Computed values

HSE06 run on hafnon (HfSiO₄), point defect Sc_Hf, charge 0, spin 1/2, about C1 symmetry, nucleus: Sc with 8 O at 2.08 to 2.71 Å, part of the defect, 2.71 Å from the atom with the most spin (remark: not checked against measurements; a lower, rearranged state exists) finished: scandium-45 quadrupole coupling constant (QCC) = -20.5 MHz, asymmetry of the EFG tensor = 0.24
r²SCAN+rVV10 run on OH-terminated α-cristobalite SiO₂(101) with 4.9 OH nm⁻² as single silanols, reaction In-O-H* + GaMe3 → In-O-GaMe2* + CH4 (next cycle's ligand exchange; following O-H* + InMe3 → O-InMe2* + CH4 and then O-InMe2* + H2O → O-InMe(OH)* + CH4 and then O-InMe(OH)* + H2O → O-In(OH)2* + CH4; the grafted In is bonded to one O and one OH of the surface), 1.63 nm² cell (remark: the starting surface has a lower form) finished: reaction-induced change in the cell's outward surface dipole, with any gaseous byproduct removed, relative to the surface before the step = -0.21 e Å